DFT results

LiMg2Ga intermetallic [#225], neutral Li antisite on the Ga site, pure-element reservoirs, 32-atom supercell | PET-MAD-S 1.6 (machine-learned potential) | defect formation enthalpy ΔHf 0.9 eV
2H-SSeW [#186], nanosheet, 2L | DFT (LDA) (remark: doubtful) | electron affinity (EA) 4.9 eV